Calculations on CuAgCl2 (No. 156) with r²SCAN yield a volume of 22.2 Å³/atom.